First-principles data

[r2SCAN + a Boltzmann size-effect model] Heusler MgNi2In [Fm-3m], (111) top surface, current along [10-1], single crystal with fully diffuse surfaces (remark: not checked against measurements; its bulk resistivity comes from a calculation that missed its lab check): 295 K resistivity of a square nanowire, 5 nm × 5 nm cross-section = 24.0 uOhm cm, 295 K resistivity of a square nanowire, 10 nm × 10 nm cross-section = 15.3 uOhm cm, 295 K resistivity of a square nanowire, 20 nm × 20 nm cross-section = 10.8 uOhm cm
[HSE06 on r2SCAN geometries] InGaZnO4 (amorphous, low density, 5.24 g/cm³), O atom (bonded to 2 In and 1 Zn; 3.00 Å from the defect) at interstitial H (charge -1; as H on metal; nearest metals Ga at 1.6 Å, Zn at 1.8 Å, Ga at 3.0 Å, Zn at 3.2 Å and Ga at 3.3 Å) (remark: such values missed their lab check; a learned potential made the glass; usually not the lowest form at this charge): NQCC C_Q for ¹⁷O = 6.07 MHz
[DFT-HSE06] O vacancy with added N near the amorphous HfO2/amorphous InGa3Zn2O8 interface, distance from interface 1 into the amorphous HfO2: 2.0 Å (remark: one site in one model; includes a wider rearrangement of the stack; not checked against measurements): energy released on binding a free N atom, with the defect in charge state +1 both before and after = 4.33 eV
[r2SCAN+rVV10//rev-vdW-DF2] reaction AlH(iPr-amd)* → AlH* + iPr-amd* on Al/Co-terminated CoAl(110), iPr-amd: N,N'-diisopropylacetamidinate (remark: the same calculation in rev-vdW-DF2 missed its lab check; a much lower path may exist; DFT didn't follow the whole path; the slab's lower magnetic state isn't used): forward barrier E_a,fwd, referenced to the adsorbed reactant = 2.54 eV